trigonal Mg2SrS3 (space group No. 164) by PBEsol → B_0 68 GPa